First-principles data

The reaction O-[C3H9Si]* + Ru(EtCp)(NC4H4) → O-Ru(NC4H4)* + [C3H9Si]EtCp (Ru(EtCp)(NC4H4) = (ethylcyclopentadienyl)(pyrrolyl)ruthenium) at a full inhibitor layer of (dimethylamino)trimethylsilane (bound by SiMe3(NMe2) + H* → SiC3H9* + C2H7N; 0.7 per nm²) on methylated a-SiO2 representing SiOCH, with surface densities of 2.8 nm⁻² for Si-CH3 and 1.4 nm⁻² for OH (1.45 nm² cell) was studied in r2SCAN+rVV10 (remark: not checked against measurements; a higher saddle may lie on the way; from a constrained structure, not a true saddle; one patch of a glass that a learned potential made; the slab may have a lower form), where its transition-state energy (relative to the separated reactants) equals 3.83 eV and its activation barrier (from the adsorbed state) equals 4.51 eV.
Within RPBE, a C-for-Si substitution in MnP-type nickel monosilicide (Pnma) (remark: not checked against measurements) is found to have a relaxation volume of -5.4 Å³, a slope of the formation energy with tensile biaxial strain in the (001) plane of 99 meV/% and a slope of the formation energy with tensile strain under uniaxial stress along [100] of 1 meV/%.
the reaction Ta(NH)I3* + H* → Ta(NH)I2* + HI* on N-terminated ε-TaN(10-11) was studied in harmonic transition-state theory on RPBE//rev-vdW-DF2 (remark: probably too high; only an estimate, as no saddle converged; a reactant or product has no intact minimum), where its log10 of the backward rate constant in s⁻¹ (300 °C, per site at unit coverages) equals 0.7.
Within DD-RSH-CAM, a Be-for-Al substitution in normal spinel magnesium aluminum oxide is found to have a distance from the Be atom to its nearest neighbour, O (charge +1) of 1.62 Å, a displacement of the Be atom from the lattice site (charge +1) of 0.52 Å, a distance from the Be atom to its nearest neighbour, O (charge 0) of 1.62 Å, a displacement of the Be atom from the lattice site (charge 0) of 0.44 Å, a distance from the Be atom to its nearest neighbour, O (charge -1) of 1.89 Å and a displacement of the Be atom from the lattice site (charge -1) of 0.03 Å.
Within r2SCAN+rVV10 + harmonic transition-state theory on rescaled r2SCAN geometries and vibrations, F_i diffusion in TiSi2 (titanium disilicide) (Fddd) (with a the shortest axis and c the longest, in the fastest direction, along [100], under 1 bar each of HF and H2, as if the solution stayed dilute and no compound formed) (remark: not checked against measurements) is found to have a log10 of the permeability in atoms/(m s) (100 °C) of -21.3, a log10 of the permeability in atoms/(m s) (400 °C) of -4.0 and a log10 of the permeability in atoms/(m s) (800 °C) of 4.1.
A Ru atom (bonded to 7 C, and to 4 Mo of the surface) of intact adsorbed (2,4-dimethylpentadienyl)(ethylcyclopentadienyl)ruthenium on bare Mo(110) (coverage 0.89 per nm²) was studied in r2SCAN+rVV10 (remark: partly dissociated, with a bond stretched by over 18%), where its shortest bond length Ru-C equals 2.16 Å, its longest bond length Ru-C equals 2.50 Å, its shortest bond length Ru-Mo (to the surface) equals 2.62 Å, its longest bond length Ru-Mo (to the surface) equals 3.17 Å and its height above the adsorbate-free surface's top heavy atom equals 2.2 Å.
The reaction Si-C + HF → Si-F + H-C of one molecule with one Si-C bond in hydrogen-free silicon oxycarbide glass with 9 atomic percent carbon (simulated as Si42C10O64) (mean over 3 typical bonds) was studied in PBE0-D3(BJ) on r2SCAN+rVV10 geometries (remark: the same calculation in r2SCAN+rVV10 missed its lab check on reaction energies; the glass is a bond-switching model), where its reaction energy (from the free gas and the empty glass, negative if favourable) equals 0.00 eV.
The reaction [C8H17S]* + Mo(CO)6 → [C8H17S]Mo(CO)5* + CO at a full inhibitor layer of 1-octanethiol (bound by OctSH + OH* → C8H17S* + H2O; 4.5 per nm²) on a-Al2O3 (7.2 OH/nm²) (1.11 nm² cell) was studied in rev-vdW-DF2//r2SCAN+rVV10 (remark: not checked against measurements; a higher saddle may lie on the way; an unconfirmed saddle; one patch of a glass that a learned potential made; the slab has a lower form), where its transition-state energy (relative to the separated reactants) equals 2.34 eV and its activation barrier (from the adsorbed state) equals 2.69 eV.
Ga-site Ti near the a-Al2O3/a-InGa3Zn2O8 interface (2.2 Å into the amorphous InGa3Zn2O8 from interface 1) was studied in hybrid DFT (HSE06) (remark: one site in one model; shallow levels aren't counted), where its stable charge across the gap of amorphous InGa3Zn2O8 equals 1 e.
The reaction La* + 3 F* + 2 iPrOH(g) → La vacancy + LaF(OiPr)2(g) + 2 HF(g) at a top La atom (originally bonded to 9 F) on LaF3(0001) slab (1.33 nm² cell) was studied in ωB97M-V//r2SCAN+rVV10 (remark: r2SCAN+rVV10 missed its lab check on which materials etch), where its overall reaction energy per atom removed equals 7.77 eV.
A Zn atom (neighbours O at 1.88, 1.94 and 2.11 Å; H at 1.67 Å; nearest metal In at 2.98 Å; 1.67 Å from the defect) at interstitial H (charge -1; as H on metal; nearest metals Zn at 1.7 Å, In at 1.8 Å, Ga at 3.0 Å, Zn at 3.0 Å and Ga at 3.5 Å) in amorphous InGaZnO4 (cooled at 270 K/ps) was studied in DFT (r2SCAN) (remark: such values missed their lab check; a learned potential made the glass; usually not the lowest form at this charge), where its quadrupole coupling C_Q of ⁶⁷Zn equals 24.5 MHz and its field-gradient asymmetry η equals 0.80.
Within HSE06 + Boltzmann transport with a constant relaxation time, Zr5AgPb3 (P63/mcm) (r2SCAN structure) (remark: the same calculation in r2SCAN missed its lab check on Hall coefficients for a constant mean free path; the mean Hall coefficient's sign depends on the scattering that is assumed; so anisotropic that a polycrystal's value can lie far from the mean) is found to have an ordinary weak-field Hall coefficient at 295 K (negative if electron-like) (field along a) of -4.88 ×10⁻¹⁰ m³/C, an ordinary weak-field Hall coefficient at 295 K (negative if electron-like) (field along c) of 7.63 ×10⁻¹⁰ m³/C and an ordinary weak-field Hall coefficient at 295 K (negative if electron-like) (averaged over directions) of -0.706 ×10⁻¹⁰ m³/C.
wurtzite Zn0.67Mg0.33O with Y on 12.5% of the cation sites and compensating vacancies on 6.25% of the cation sites (stress-free, one quasi-random Zn23Mg16Y6O48 cell) was studied in DFT (LDA) (remark: the same calculation in r2SCAN+rVV10 missed its lab check), where its optical permittivity perpendicular to c equals 3.88 and its optical permittivity along c equals 3.93.
Within HSE06//r2SCAN+rVV10, a single Al adatom on Si(100)-(2×1), with one H on each dimer atom (remark: the same calculation in r2SCAN+rVV10 missed its lab check on barriers) is found to have a hopping diffusion barrier in the second easiest direction of 0.238 eV.
The reaction [C4H7O]* + Mo(PhEt)2 → [C4H7O]Mo(PhEt)* + PhEt (Mo(PhEt)2 = bis(ethylbenzene)molybdenum) at a full inhibitor layer of butanal (bound by butanal → C4H7O* + ½ H2; 5.6 per nm²) on bare (100) face of TiN (1.78 nm² cell, gas at 10 Pa) was studied in transition-state theory on optB88-vdW//r2SCAN+rVV10 (remark: not checked against measurements; a higher saddle may lie on the way; from a constrained structure, not a true saddle; its electronic state is in doubt; the separated products may be too high; with estimated vibrations), where its log10 of the net rate per site in s⁻¹, ignoring competing reactions (150 °C) equals -47.0, its log10 of the net rate per site in s⁻¹, ignoring competing reactions (250 °C) equals -38.3 and its log10 of the net rate per site in s⁻¹, ignoring competing reactions (350 °C) equals -32.4.
Within harmonic transition-state theory on rev-vdW-DF2, BCl2* → BCl* + Cl* on Ru(0001) precovered with 23.6 B/nm² (1.02 nm² cell) (remark: this method missed its lab check on clean surfaces' barriers; the layer has a lower arrangement that the search missed; the barrier may be too high, as the path starts above the reactants' lowest state; the surface itself rearranges; the layer rearranges into a lower form than its reference; the search may have missed a lower arrangement of the layer) is found to have a log10 of the forward rate constant in s⁻¹ (200 °C) of 6.2, a log10 of the forward rate constant in s⁻¹ (300 °C) of 7.3 and a log10 of the forward rate constant in s⁻¹ (400 °C) of 8.1.
the gas-phase reaction Ti(OMe)4 + NH3 → Ti(NH2)(OMe)3 + MeOH was studied in CCSD(T)//PBE0-D3(BJ) (remark: not checked against measurements; the saddle lies below the separated products; the barrier from the reactants' complex may be much higher), where its activation enthalpy at 298 K (one step, from separated reactants) equals 46.5 kJ/mol.
A Cd-for-Hf substitution in HfO2 (hafnium dioxide) (Pca21) (with the pure elements as reservoirs) was studied in r2SCAN with HSE06 band edges (remark: not checked against measurements), where its formation energy with Fermi level in mid gap equals 7.38 eV and its most stable charge with Fermi level in mid gap equals -2 e.
Within scalar-relativistic PBE0, an isolated pair of neutral Ca and Re atoms (lowest electronic state found, head-on collision, by centre-of-mass energy) (remark: not checked against measurements) is found to have a distance of closest approach (at 300 eV) of 0.843 Å, a distance of closest approach (at 1000 eV) of 0.615 Å and a distance of closest approach (at 3000 eV) of 0.4372 Å.
Within r2SCAN-D4/SMD//B3LYP-D4, the aqueous cleavage of the Si-O bond of SiF3-OSi(OH)3 (a cluster model of SiO2) by HF with acetic acid (3 further explicit waters, etchant at 1 mol/L, its parts already together, associative path) (remark: this method missed its lab check) is found to have a Gibbs energy of the reactant complex relative to the separated reactants (25 °C) of 5.2 kJ/mol, a Gibbs energy of the first transition state relative to the separated reactants (Si-F forms and H transfer, 25 °C) of 19.4 kJ/mol, a Gibbs energy of the first intermediate relative to the separated reactants (adduct, 25 °C) of -7.8 kJ/mol, a Gibbs energy of the second transition state relative to the separated reactants (Si-O forms, 25 °C) of 11.6 kJ/mol, a Gibbs energy of the second intermediate relative to the separated reactants (adduct, 25 °C) of -6.3 kJ/mol and a Gibbs energy of the third transition state relative to the separated reactants (H transfer, 25 °C) of -2.9 kJ/mol.
A La-for-Si substitution in zinc-blende Ge0.5Si0.5 was studied in DD-RSH-CAM (remark: not converged with the cell's size; less sure for a partly filled d or f shell; a charge may not be stable; this method missed its lab check), where its transition level above valence band (+1/0) equals 0.41 eV, its transition level below conduction band (+1/0) equals 0.59 eV, its transition level above valence band (0/-1) equals 0.51 eV and its transition level below conduction band (0/-1) equals 0.50 eV.
the gas-phase dissociative electron attachment e⁻ + SOCl2 → SOCl + Cl⁻ was studied in B2GP-PLYP-D3(BJ)//ωB97X-D3(BJ) (remark: not checked against measurements), where its thermochemical threshold energy at 0 K equals -1.42 eV.
The etch step (*C)3Si(OH) + HF(g) → (*C)2SiF(OH) + *CH (HF breaking the Si-C back bond) on 4H-SiC(0001) surface with each topmost Si atom capped by one OH (0.98 nm² cell) was studied in r2SCAN+rVV10 (remark: not checked against measurements; on the hexagonally stacked one of this polytype's two terraces), where its adsorption energy before reaction (negative if bound) equals -0.54 eV and its reaction energy (from the separated reactants to the product) equals 1.33 eV.
Within CCSD(T)//PBE0-D3(BJ), the gas-phase reaction CH3Br → CH3 + Br is found to have a reaction enthalpy at 298 K of 287.4 kJ/mol.
the gas-phase reaction Si(NHtBu)(OMe)3 → Si(NH2)(OMe)3 + Me2C=CH2 was studied in transition-state theory on r2SCAN-D4//PBE0-D3(BJ) (remark: not checked against measurements), where its log10 of the high-pressure rate constant in s⁻¹ (200 °C) equals -15.9, its log10 of the high-pressure rate constant in s⁻¹ (300 °C) equals -10.7 and its log10 of the high-pressure rate constant in s⁻¹ (400 °C) equals -7.0.
The reaction Ru(EtCp)2 → C14H17Ru* + H* (by C-H scission; Ru(EtCp)2 = bis(ethylcyclopentadienyl)ruthenium) at a full inhibitor layer of 1-hexyne (bound by BuCCH → C6H9* + ½ H2; 6.1 per nm²), less one molecule per cell, on clean Cu(111) surface (1.48 nm² cell, gas at 10 Pa) was studied in transition-state theory on r2SCAN+rVV10 (remark: not checked against measurements; assumes that the H is carried off; the inhibitors move aside, over an unknown barrier; with estimated vibrations), where its log10 of the net rate per site in s⁻¹, ignoring competing reactions (150 °C) equals -18.5, its log10 of the net rate per site in s⁻¹, ignoring competing reactions (250 °C) equals -15.1 and its log10 of the net rate per site in s⁻¹, ignoring competing reactions (350 °C) equals -12.7.
An Ag interstitial in beta-trisilicon tetranitride (charge -1, atom: Ag with 5 Si at 2.51 to 3.08 Å and 9 N at 2.52 to 2.97 Å, part of the defect) was studied in HSE06 ΔSCF on r2SCAN geometries (remark: such values missed their lab check, which had only other elements), where its core-level Ag 3d binding-energy shift (relative to Ag on Si's site at charge -3) equals 2.42 eV.
Within B3LYP-D4/C-PCM with no outer waters, aqueous [Co(C2H2N3)(H2O)5]⁺ (octahedral, quartet, ligand bound by 1 ring N; ligand, in any protonation state: 1,2,4-triazole) is found to have a bond length from Co to the ligand's ring N of 2.051 Å, a shortest bond length from Co to water of 2.137 Å and a longest bond length from Co to water of 2.178 Å.
A Zn atom (bonded to 4 O; 3.20 Å from the defect) at interstitial H (charge -1; as H on metal; nearest metals Zn at 1.6 Å, In at 1.9 Å, Zn at 2.7 Å, Zn at 2.8 Å and Zn at 2.8 Å) in a-In-Zn-O (cation ratio In:Zn = 1:2) was studied in LAK on r2SCAN geometries (remark: such values missed their lab check; a learned potential made the glass; the structure isn't a minimum in HSE06; usually not the lowest form at this charge), where its quadrupole coupling C_Q of ⁶⁷Zn equals -20.0 MHz.
Within r2SCAN-D4//ωB97X-D3(BJ), the TaBr5···SiH3 pre-reaction complex for gas-phase abstraction leading to TaBr4 + SiH3Br (doublet) (remark: not checked against measurements; strong spin-orbit coupling is left out) is found to have an enthalpy at 298 K relative to the separated reactants of -13.5 kJ/mol.
Within PBEsol on rescaled r2SCAN geometries, a freestanding 1.23 nm (111) film of CoSi2 (cobalt disilicide) (Fm-3m) (12 atomic layers, both faces Si-terminated and cut 0.77 Å above the next Co layer, with 8.2 N atoms/nm² adsorbed in an ordered layer on the top face, 300 K, current along [1-21]) (remark: not checked against measurements) is found to have a ballistic conductance per width (Fermi level shifted by -0.2 eV) of 10.9 G₀/nm, a ballistic conductance per width (Fermi level shifted by -0.1 eV) of 11.3 G₀/nm, a ballistic conductance per width (Fermi level shifted by +0.1 eV) of 10.3 G₀/nm and a ballistic conductance per width (Fermi level shifted by +0.2 eV) of 9.12 G₀/nm.
Within HSE06 on r2SCAN+rVV10 geometries, monoclinic (P21/c) Hf0.5Zr0.5O2 with Mg on 3.12% of the cation sites and compensating vacancies on 1.56% of the O sites (clamped to the polar phase's (001) plane at +2% biaxial strain, in its own lowest orientation, one quasi-random Zr16Hf15MgO63 cell) (remark: not checked against measurements) is found to have a calculated band gap (counting any defect levels) of 5.40 eV.